Simulation summary

We ran r2SCAN-L on V2Ni in Fmmm (+1% biaxial strain in the (010) plane) and found that its N(E) within ~0.2 eV of EF is 1.051 states/eV per atom, its ⟨vF⟩ is 3.194 10⁵ m/s, its E_strain is 2.026 meV/atom and its mean biaxial stress (tension positive) is 2.543 GPa.

We ran HSE06 on the Sc-Zr-Ga compound ScZrGa in I4mm (on the lattice of ScZrAl) (remark: without LO-TO splitting) and found that its maximum zone-center phonon frequency (no LO-TO splitting) is 231 cm-1.